Computed values

LAK gives Ca4In2N [I41/amd, No. 141] (r2SCAN structure) a ρλ along the a axis at constant λ of 26.8 ×10⁻¹⁶ Ω m², a product of bulk resistivity and electron mean free path for current along c, with constant mean free path of 123 ×10⁻¹⁶ Ω m² and a product of bulk resistivity and electron mean free path ρ_0λ (constant λ, conductivity averaged over directions) of 36.2 ×10⁻¹⁶ Ω m².
LAK predicts that YNi2Ge2 [I4/mmm] (r2SCAN structure) has a ρλ along the a axis at constant λ of 12.3 ×10⁻¹⁶ Ω m², a product of bulk resistivity and electron mean free path for current along c, with constant mean free path of 9.42 ×10⁻¹⁶ Ω m² and a product of bulk resistivity and electron mean free path ρ_0λ (constant λ, conductivity averaged over directions) of 11.2 ×10⁻¹⁶ Ω m².
HSE06 predicts that diplatinum silicide (Pt2Si) [I4/mmm, No. 139] (r2SCAN structure) has a ρλ along the a axis at constant λ of 18.0 ×10⁻¹⁶ Ω m², a product of bulk resistivity and electron mean free path for current along c, with constant mean free path of 6.18 ×10⁻¹⁶ Ω m² and a product of bulk resistivity and electron mean free path ρ_0λ (constant λ, conductivity averaged over directions) of 11.0 ×10⁻¹⁶ Ω m².
r2SCAN gives LaPd2Si2 [I4/mmm, No. 139] (r2SCAN structure) a ρλ along the a axis at constant λ of 15.4 ×10⁻¹⁶ Ω m², a product of bulk resistivity and electron mean free path for current along c, with constant mean free path of 8.59 ×10⁻¹⁶ Ω m² and a product of bulk resistivity and electron mean free path ρ_0λ (constant λ, conductivity averaged over directions) of 12.2 ×10⁻¹⁶ Ω m².